Simulation summary

| Crystal | Space group | Case | Method | Remark | Result |
|---|---|---|---|---|---|
| rhombohedral Cd₂HgO₃ (112̄0) | R3̄m | 6.8 Å film | HSE06 hybrid DFT | - | γ_surf 0.55 J/m2 |
| cubic Cs₂TaI₆ (111) | Fm3̄m | 19.7 Å film | optPBE-vdW | - | electronic DOS in a window of about ±0.2 eV centered on the Fermi energy 1.122 states/eV per atom |
| Y2RuNi | Fm-3m | (110) surface, 9.5 Å film | optB86b-vdW | doubtful: it includes the strain energy of another functional's geometry | γ_surf 1.58 J/m2 |
| trigonal WTi₅C₄Si₂ | P3m1 | - | GAM | - | electronic DOS in a window of about ±0.4 eV centered on the Fermi energy 0.300 states/eV per atom |
| tetragonal CaAl₂Se₄ | I422 | - | GW (G0W0@r2SCAN) | - | theoretical lowest direct bandgap 4.408 eV |
| orthorhombic Ta₅Cr (100) | Cmmm | 9.2 Å film | HSE06 hybrid DFT | doubtful: it includes the strain energy of another functional's geometry | γ_surf 2.61 J/m2 |
| orthorhombic Ag₃SF₂ (010) | Immm | 4.9 Å film | r2SCAN meta-GGA | doubtful | work function 5.35 eV |
| tetragonal Ta₂VO₆ | P4₂/mnm | - | MGGAC | not the ground state | net magnetic moment μ 0.33 Bohr magnetons per atom |
| CsHgAlF6 | P312 | neutral F interstitial, 27-atom cell | r2SCAN+D3(BJ)-ATM | - | theoretical widest band gap in the vicinity of the Fermi level 3.938 eV; theoretical HOMO-LUMO energy gap ΔEHL 0.000 eV |
| monoclinic Y₃Zn₂Ga | C2/m | - | SevenNet-l3i5 (machine-learned potential) | - | volume per atom 23.0 Å³ per atom |
| cubic RuPtZnAl (110) | F4̄3m | 4.2 Å film | HSE06 hybrid DFT | doubtful: it includes the strain energy of another functional's geometry | γ_surf 2.12 J/m2 |
| trigonal SnPt₃Se₈ | P3̄m1 | neutral Pt-on-Se antisite defect (site 1 of 4), 36-atom cell | SCAN+rVV10 | - | electronic DOS in a window of about ±0.4 eV centered on the Fermi energy 0.099 states/eV per atom |